With PBEsol, we obtain for CeSH (P63/mmc) (on the lattice of CeSeH) a magnetic moment per atom of 0.3 Bohr magnetons per atom. With PBEsol, we obtain for CoCu<sub>2</sub> (P-3m1, #164) a magnetic moment per atom of 0.5 Bohr magnetons per atom. With LDA, we obtain for MoVSe<sub>4</sub> (P-6m2, #187) a magnetic moment per atom of 0.1 Bohr magnetons per atom. Calculations on V<sub>3</sub>Cr (Fm-3m, #225) (at the lattice parameters of V<sub>3</sub>Mo) with PBEsol yield a magnetic moment per atom of 0.0 Bohr magnetons per atom.